4H-SiC (P63mc) with Pb on 6.25% of the C sites (3.0×10²¹ cm⁻³), periodic array of neutral dopants, site beside 4 Si (hexagonal), at the undoped r2SCAN lattice, site symmetry 3m, no spin-orbit coupling by HSE06 on r2SCAN geometries (remark: not checked against measurements; the structure may be peculiar to so small a cell; another form is close in energy, and other methods may prefer it; the doped cell is a semimetal) => computed mean energy of the lowest Pb p level in the gap (above the valence band edge) 1.36 eV, computed bottom of the lowest Pb p level in the gap (above the valence band edge) 1.26 eV, computed top of the lowest Pb p level in the gap (above the valence band edge) 1.44 eV, filling of the lowest Pb p level in the gap 100 %, share on Pb of the lowest Pb p level in the gap 35 %